According to HSE06, interstitial O near the a-HfO2/a-InGa3Zn2O8 interface (6.3 Å into the amorphous InGa3Zn2O8 from interface 1, bonded to 1 Ga + 1 O at charge +1, bonded to 1 Ga + 1 In + 2 Zn at charge -2) (remark: one site in one model; this method missed its lab check) has an isotropic O-17 hyperfine coupling constant of the atom with the largest spin density, charge state +1 of -51.9 MHz.
At the HSE06 level, substitutional zinc (Zn_Al) near the interface in an amorphous Al2O3-on-InGa3Zn2O8 stack, both layers amorphous (distance to interface 2 = 2.0 Å, in a-Al2O3, O coordination number 4) (remark: one site in one model; this method missed its lab check) shows an isotropic O-17 hyperfine coupling constant of the atom with the largest spin density, charge state 0 of -55.8 MHz.
According to HSE06, interstitial O near the a-HfO2/a-InGaZnO4 interface (depth 0.0 Å in amorphous HfO2 measured from interface 1, 2 O bonds in the +2 charge state, 1 Ga + 1 Hf + 1 Zn bonds in the -2 charge state) (remark: one site in one model; this method missed its lab check) has an isotropic O-17 hyperfine coupling constant of the atom with the largest spin density, charge state +1 of -45.2 MHz.
At the HSE06 level, interstitial oxygen near the interface of SiO2 with Si0.75Ge0.25(001) pseudomorphically strained to Si (on the a-SiO2 side, 2.4 Å from interface 1, bonds to Si: 2 at charge 0, 2 at charge -2) (remark: one site in one model; the defect moves or rebonds away from this site; its depth differs with its charge; this method missed its lab check) shows an isotropic O-17 hyperfine coupling constant of the atom with the largest spin density, charge state -1 of -42.5 MHz.
At the HSE06 level, Ga_Si near the SiO2/GaN heterointerface on the polar faces (SiO2/GaN interface #1 (Ga-polar, (0001)), 2.0 Å on the amorphous SiO2 side, bonded to 4 O) (remark: one site in one model; this method missed its lab check) shows an isotropic O-17 hyperfine coupling constant of the atom with the largest spin density, charge state 0 of -55.8 MHz.
According to HSE06, interstitial O near the a-Al2O3/a-SiO2 interface (amorphous SiO2 side of interface 2, depth 0.7 Å, bound to 1 Al and 1 Si in the +1 charge state, 1 Al and 1 Si in the -2 state) (remark: one site in one model; the defect moves or rebonds away from this site; this method missed its lab check) has an isotropic O-17 hyperfine coupling constant of the atom with the largest spin density, charge state +1 of -47.7 MHz.
According to HSE06, substitutional gallium (Ga_Hf) near the interface in an amorphous HfO2-on-In3GaZn2O8 stack, both layers amorphous (distance to interface 2 = 5.8 Å, in a-HfO2, O coordination number 6) (remark: one site in one model; this method missed its lab check) has an isotropic O-17 hyperfine coupling constant of the atom with the largest spin density, charge state 0 of -50.0 MHz.
According to HSE06, an O interstitial near where Al2O3 meets the (0001) face of Al0.25Ga0.75N (0.9 Å into the amorphous Al2O3 from interface 1, the Ga face, (0001), of Al0.25Ga0.75N against Al2O3, bonded to 3 Al at charge +1, bonded to 3 Al at charge -2) (remark: one site in one model; this method missed its lab check) has an isotropic O-17 hyperfine coupling constant of the atom with the largest spin density, charge state -1 of -34.4 MHz.
At the HSE06 level, substitutional zinc (Zn_Hf) near the interface in an amorphous HfO2-on-InGaZn4O7 stack, both layers amorphous (distance to interface 2 = 1.0 Å, in a-HfO2, O coordination number 7) (remark: one site in one model; this method missed its lab check) shows an isotropic O-17 hyperfine coupling constant of the atom with the largest spin density, charge state -1 of -97.2 MHz.